DFT results

With HISS, we obtain for a Ga substitutional on Al in α-Al2O3 (net spin 1 μB at charge -1 and 0 μB at charge -2) (remark: one charge is never the lowest (negative U); such values missed their lab check) a vertical excitation energy from the defect level to the CBM, initial charge state -2 of 3.37 eV and a photon energy of vertical emission on hole capture at charge -2, if radiative of 6.08 eV.
Calculations on the gas-phase reaction Ga(EtCp) → Ga + EtCp with r2SCAN-D4//PBE0-D3(BJ) (remark: not checked against measurements) yield a bond dissociation enthalpy at 298 K of 334.4 kJ mol⁻¹.
Calculations on CH3CC_ads → CH2CC_ads + H_ads on aluminum-terminated RuAl(100) with RPBE//rev-vdW-DF2 yield an intrinsic activation energy of the surface step, from the adsorbed reactant of 1.77 eV.
Calculations on the aqueous cleavage of the Si-N bond of Si(NH2)F2-NHSiH3 (a cluster model of silicon nitride) by H3PO4 (3 further explicit waters, etchant at 1 mol/L, associative path) with ωB97M-V/C-PCM//B3LYP-D4 (remark: this method missed its lab check; probably overstates the barrier, as another protonated group would leave first; ωB97M-V's Si-N barriers are far below those from measured etch rates) yield a Gibbs free energy barrier at 25 °C (largest rise from the reactants or any preceding minimum) of 47.8 kJ mol⁻¹ and a log10(k_Eyring/s⁻¹) per bond at 25 °C with 1 mol/L etchant of 4.4.
With r2SCAN+rVV10, we obtain for wurtzite AlN with Sc on 50% of the cation sites (stress-free, one quasi-random Al24Sc24N48 cell) a piezoelectrically stiffened longitudinal sound velocity along the c axis of 7.96 km s⁻¹.
With PBEsol ΔSCF on r2SCAN+rVV10 geometries, we obtain for a C atom (bonded to 3 H and C; one of 2 alike) of intact adsorbed AlMe2(OiPr) on p(2×2)-O/Ir(111) (0.25 ML, fcc hollow) (coverage 0.98 per nm²) (remark: not checked against measurements; at best metastable, as a reacted form is lower) a core-level C 1s binding-energy shift (relative to C bonded to 3 H and C in gaseous AlMe2(OiPr), after adding the adsorbate-free surface's work function) of -0.75 eV.
Calculations on the gas-phase dissociation Ru(allyl)2(cod)⁻ (rearranged) → Ru(allyl)2⁻ + cod (cod: 1,5-cyclooctadiene) with ωB97M-V//ωB97X-D3(BJ) (remark: not checked against measurements; the ion is at best metastable) yield a dissociation energy (T = 0 K) of 1.16 eV.
With harmonic transition-state theory on optB88-vdW//rev-vdW-DF2, we obtain for the bond scission of adsorbed SiI3 that gives SiI2* and I* on copper (111) (remark: the same calculation in rev-vdW-DF2 missed its lab check on barriers; the path may rise further; only an estimate, as no saddle converged; further bonds break past the saddle) a lg(k_fwd/s⁻¹) at 200 °C of 12.2, a lg(k_fwd/s⁻¹) at 300 °C of 12.2, a lg(k_fwd/s⁻¹) at 400 °C of 12.2 and a log10 of the site-normalized backward rate constant in s⁻¹ at unit coverages, 300 °C of 9.8.
With ωB97M-V/SMD//B3LYP-D4 with 12 explicit outer waters, we obtain for aqueous-phase [Ce(C6H5O2)(H2O)7]2+ (capped square antiprismatic, doublet, ligand bound by 1 phenolic O and 1 phenolic OH, protonated at coordinated phenolic O; ligand, in any protonation state: catecholate) a combined IAO charge of all outer-sphere H2O molecules of 0.40 e.
With PBEsol, we obtain for a Cl substitutional on C in rock-salt TiC (remark: not checked against measurements) a triply degenerate eigenvalue of the elastic dipole tensor (> 0 for dilatation of the crystal) of 16.4 eV.
Calculations on the reaction ring-C6* → chain-C6* on Si-terminated tetragonal WSi2(112) (chain-C6: a chain of bare carbon atoms, ring-C6: a ring of bare carbon atoms) with harmonic transition-state theory on RPBE//rev-vdW-DF2 (remark: the surface itself rearranges; a pose that displaces a surface atom is lower) yield a lg(k_fwd/s⁻¹) at 200 °C of 1.8, a lg(k_fwd/s⁻¹) at 300 °C of 3.8 and a lg(k_fwd/s⁻¹) at 400 °C of 5.3.
With r2SCAN+rVV10, we obtain for a C atom (in C10H25HfN2O; bonded to 3 H and N; C-N 1.45 Å) of the adsorbed product of the step O-Hf(NEtMe)3* + tBuOH → O-Hf(NEtMe)2(OtBu)* + HNEtMe (earlier: Hf(NEtMe)4 binds at O-H and loses NEtMe as HNEtMe) on α-cristobalite SiO2(101) surface with 4.9 single silanol groups per nm² (coverage 0.61 per nm²) (remark: the product may have lower forms) a shortest C–H bond of 1.09 Å, a maximum bond distance r_max(C–H) of 1.10 Å and a z coordinate relative to the highest non-hydrogen atom of the slab without adsorbate of 2.8 Å.
Calculations on a Ni substitutional on Ga in GaAs (net spin 3 μB at charge 0 and 2 μB at charge -1) with DD-r2SCAN yield an acceptor level (0/-) above Ev of 0.25 eV and an acceptor level (0/-) below Ec of 1.10 eV. Measurements on GaAs (F-43m) find a defect level above the valence band of 0.35 eV (for Ni, acceptor) and a defect level above the valence band of 0.21 eV (for Ni, acceptor).
With PBE0-D3(BJ), we obtain for the gas-phase reaction AlEt3(OMe2) → AlEt3 + Me2O an Al-O bond distance to the departing ligand in the reactant complex of 2.013 Å, a total Wiberg-Mayer bond order to the leaving ligand of 0.34, a relaxed force constant of the breaking bond of 84 N/m, a net charge on the dissociating ligand in the undissociated reactant from Bader analysis of 0.00 e and a vertical bond dissociation energy, electronic energy only of 112 kJ mol⁻¹.
Calculations on a Co interstitial in GaN (charge +2, spin 3/2, about C3v symmetry, nucleus: N with 4 Ga at 2.00 to 2.09 Å and 1 Co at 2.04 Å, 2.04 Å from the atom with the most spin, mean of 3 alike) with PBEsol on HSE06 geometries yield an isotropic part of the nitrogen-14 hyperfine tensor of 6.59 MHz, a ¹⁴N dipolar HFCC A_dip (A∥ = A_iso + 2A_dip) of 1.03 MHz and a net spin within the atom's Voronoi cell of 0.117 electrons.
Calculations on gaseous ZnMeF (name: fluoro(methyl)zinc) with binary-encounter-Bethe (BEB) theory on Hartree-Fock orbitals with an ωB97M-V threshold (remark: not checked against measurements) yield a maximum total EI cross section of 6.35 Å² and an energy of the electron-impact ionisation cross-section maximum of 98 eV.
With r2SCAN-D4//ωB97X-D3(BJ), we obtain for gaseous Rh(NH3) (name: amminerhodium) (remark: not checked against measurements; more diffuse functions might bind the anion more; the ion is at best metastable) a vertical detachment energy of the anion of 0.42 eV.
With HSE06, we obtain for P21/c Hf0.5Zr0.5O2 co-doped with 6.25% Y and 6.25% Ga on the cation sublattice, charge-compensated by vacancies on 3.12% of O sites (stress-free, one quasi-random Hf14Zr14Y2Ga2O62 cell) an εr^S (static, mean) of 18.1, a lowest principal static κ at fixed strain of 15.7, an ε2^S (static, ε1^S ≤ ε2^S ≤ ε3^S, principal values) of 18.9 and a maximum principal value of the clamped static dielectric tensor (constant strain) of 19.8.
Calculations on N on O's site in rutile SnO2 in P42/mnm (charge -1, no free-carrier scattering, 1e20 defects/cm³, averaged over directions) with r2SCAN + T-matrix and Boltzmann transport (remark: this method missed its lab check on dopants that give free carriers) yield a κL (300 K, defect mass perturbation only) of 47.1 W m⁻¹ K⁻¹.
Calculations on Ti–O bond cleavage by F⁻ in the titanium silicate cluster model Ti(OH)3-OSi(OH)3 in aqueous solution (3 further explicit waters, etchant at 1 mol/L, a path on which the metal first binds the new group) with B3LYP-D4/C-PCM (remark: this method missed its lab check; the metal has fewer neighbors than in many solids, so may react far more easily than its film; the metal may hold too few waters; ωB97M-V's barriers on metals are below measured ones; forms with a further bridge, which can be much lower, were left out) yield a ΔG(lower → upper point) at T = 25 °C using the barrier-determining pair from ωB97M-V of 44.1 kJ mol⁻¹.
With rev-vdW-DF2, we obtain for the decomposition of the PH adsorbate to H and P adatoms on silicon-terminated tetragonal MoSi2(112) (remark: not checked against measurements; the surface itself rearranges) a ΔE of reaction with adsorbates at infinite separation of -0.80 eV.
Calculations on the reaction [Cu(H2O)6]²⁺ + H2PO2⁻ ⇌ [Cu(H2PO2)(H2O)5]⁺ + H2O in aqueous solution (ligand, in any protonation state: hypophosphite) with r2SCAN-D4/SMD//B3LYP-D4 with 12 explicit outer waters (remark: the same calculation in ωB97M-V/SMD missed its lab check; the method's mean absolute error on like measurements is 1.9 log units) yield a decadic logarithm of the complexation constant at 25 °C of 3.2.
With r2SCAN (VASP), we obtain for substitutional Ti on the Si site at the (4,4) quadruple Shockley stacking fault on the (0001) plane in SiC in P6_3mc, no. 186 (4H polytype, Zhdanov numbers counted towards the Si face, charge 0) a Bader charge on Ti at the site closest to the fault plane of 1.8 e, a distance from Ti on the site closest to the fault plane to its nearest C neighbor of 1.999 Å, a distance of the Ti atom from its nominal position when occupying the site nearest the fault plane of 0.00 Å, a QTAIM charge of Ti at a site remote from the fault of 1.8 e, a smallest titanium–carbon separation well away from the fault of 2.001 Å and a Ti off-site displacement (far from the fault plane) of 0.05 Å.
Calculations on a pair of neutral P and Ba atoms in vacuum (lowest electronic state found, relative to the separate atoms) with scalar-relativistic PBE0 (remark: not checked against measurements) yield a two-body interaction energy at 2 Å separation of 0.664 eV, a two-body interaction energy at 2.2 Å separation of -1.286 eV and a two-body interaction energy at 2.4 Å separation of -2.015 eV.
Calculations on the reaction Si-N + H2 → Si-H + H-N of one molecule with one Si-N bond in Si3N4 in non-crystalline form (at one 1.79 Å bond picked for a low transition state, with the attacked Si bonded to 4 N, and the leaving N to 3 Si at angles of 108° and 123° to the bond) with PBE0-D3(BJ) on r2SCAN+rVV10 geometries (remark: the same calculation in r2SCAN+rVV10 missed its lab check on reaction energies; a learned potential made the glass) yield an E(product) − E(empty glass) − E(free molecule) of -0.27 eV.
With HSE06 on r2SCAN geometries, we obtain for F-43m InP with [C_P] = 1.2×10²¹ cm⁻³ (6.25% of P sites) (periodic array of neutral dopants, at the undoped r2SCAN+rVV10 lattice, no spin-orbit coupling) (remark: not checked against measurements) an EV − EF (undoped host with the same number of holes in jellium) of 0.289 eV.
Calculations on an unsupported Ø 0.58 nm nanowire with [0001] axial orientation, made of Co in P6_3/mmc, no. 194 (10 atoms per repeat) with r2SCAN on rescaled PBEsol geometries (remark: not checked against measurements) yield an E − E_bulk per atom at 0 K of 1.247 eV per atom and an excess energy normalized by the nominal surface area at 0 K of 2.74 J/m².
With B2GP-PLYP-D3(BJ)//ωB97X-D3(BJ), we obtain for the gas-phase dissociation MgMe2 → MgMe + CH3 (remark: not checked against measurements) a 0 K bond dissociation energy of 2.64 eV.
Calculations on a Ru substitutional on Hf in baddeleyite-type HfO2 (charge -1, spin 1/2, about C1 symmetry, nucleus: O with 1 Ru at 1.99 Å and 2 Hf at 2.01 to 2.11 Å, 1.99 Å from the atom with the most spin) with HSE06 yield a smallest-magnitude principal value of the ¹⁷O hyperfine tensor of 5.19 MHz, an intermediate-magnitude principal value of the ¹⁷O hyperfine tensor of 8.69 MHz, an oxygen-17 hyperfine interaction tensor eigenvalue farthest from zero of -11.5 MHz and a core-polarisation term of the isotropic ¹⁷O HFCC of 2.92 MHz.
With LAK on r2SCAN geometries, we obtain for a Zn atom (neighbours O at 1.91, 2.04 and 2.04 Å; H at 1.71 Å; nearest metal Zn at 2.78 Å; 1.71 Å from the defect) at an O vacancy holding two H (charge +2; as one H on metal and a hydroxyl; the missing O was bonded to 1 In, 1 Ga and 2 Zn; nearest metals Zn at 1.8 Å, Zn at 2.0 Å, Ga at 2.2 Å, In at 2.9 Å and Zn at 3.3 Å) in amorphous indium gallium zinc oxide with an atomic ratio of In:Ga:Zn = 2:1:2 (remark: such values missed their lab check; a learned potential made the glass) a zinc-67 quadrupolar coupling C_Q of 21.7 MHz and a quadrupole asymmetry parameter η of 0.68.
Calculations on decomposition of surface-bound Rh(cyclo-CCHCHCHCH) to adsorbed Rh and adsorbed cyclo-CCHCHCHCH on rhodium (211) with harmonic transition-state theory on optB88-vdW//rev-vdW-DF2 (remark: the same calculation in rev-vdW-DF2 missed its lab check on barriers) yield a lg(k_fwd/s⁻¹) at 200 °C of 3.2, a lg(k_fwd/s⁻¹) at 300 °C of 4.9, a lg(k_fwd/s⁻¹) at 400 °C of 6.2 and a log10 of the site-normalized backward rate constant in s⁻¹ at unit coverages, 300 °C of 5.6.
Calculations on the removal of one surface atom as SiF4(g) on 2×1-reconstructed Si0.5Ge0.5(100) surface, one Cl per dimer atom, after 6.5 Cl per square nanometre are replaced by F (1.23 nm² cell) with HSE06//r2SCAN+rVV10 (remark: not checked against measurements; a rebuilt layer, which a real surface needn't reach; an upper bound; one random arrangement of the alloy) yield a ΔE_rem (minimum over sites found, any ligands supplied by the surface) of 1.91 eV.